When the (0001) surface of Mg3La [P63/mmc] (7.9 Å film) is calculated with r2SCAN meta-GGA, the ⟨dNN⟩ is 3.239 angstrom, the z_max − z_min of the slab's atomic positions is 5.563 angstrom and the separation of the closest pair of atoms is 3.190 angstrom. When the (001) facet of monoclinic Pb2RuBiO6 (lead ruthenium bismuth oxide) [#14] (4.2 Å thin film) is calculated with HSE06 hybrid DFT (remark: not the ground state), the ⟨dNN⟩ is 2.005 angstrom, the z_max − z_min of the slab's atomic positions is 3.510 angstrom and the separation of the closest pair of atoms is 1.720 angstrom. When the (010) facet of orthorhombic ScNiP (scandium nickel phosphide) [#62] (5.6 Å thin film) is calculated with r2SCAN meta-GGA, the ⟨dNN⟩ is 2.381 angstrom, the z_max − z_min of the slab's atomic positions is 3.882 angstrom and the separation of the closest pair of atoms is 2.190 angstrom. When the (100) facet of tetragonal intermetallic ScRhCu2 [#139] (5.5 Å thin film) is calculated with r2SCAN meta-GGA, the ⟨dNN⟩ is 2.564 angstrom, the z_max − z_min of the slab's atomic positions is 3.775 angstrom and the separation of the closest pair of atoms is 2.515 angstrom. We ran r2SCAN meta-GGA on the (101) facet of tetragonal Cs2TcBr4I2 [#139] (12.4 Å thin film) and found that its ⟨dNN⟩ is 2.841 angstrom, its z_max − z_min of the slab's atomic positions is 9.753 angstrom and its separation of the closest pair of atoms is 2.523 angstrom. We ran HSE06 hybrid DFT on the (010) facet of orthorhombic BiInSe3 (bismuth indium selenide) [#62] (4.1 Å thin film) and found that its ⟨dNN⟩ is 2.614 angstrom, its z_max − z_min of the slab's atomic positions is 3.883 angstrom and its separation of the closest pair of atoms is 2.579 angstrom. When a sheet of tetragonal Cu2CrS4 (copper chromium sulfide) [#121] (2-layer) is calculated with r²SCAN+rVV10, the ⟨dNN⟩ is 2.160 angstrom, the geometric thickness (center to center of the outermost atoms) is 7.555 angstrom and the average spacing between neighboring layers is 4.997 angstrom. We ran DFT (PBEsol) on the (110) facet of tetragonal intermetallic Co4NiIn5 [#123] (4.4 Å thin film) and found that its ⟨dNN⟩ is 2.520 angstrom, its z_max − z_min of the slab's atomic positions is 3.594 angstrom and its separation of the closest pair of atoms is 2.332 angstrom.